First-principles data

Cu in #225, B-O interstitial pair, 108-site supercell, 1.35 Å apart, sharing 3 host neighbours, B beside 6 Cu, O beside 4 Cu / PBEsol on rescaled r²SCAN geometries (remark: not checked against measurements; the lone B has another site of nearly the same energy) / E<sub>bind</sub> (> 0 attractive, < 0 repulsive) 0.247 eV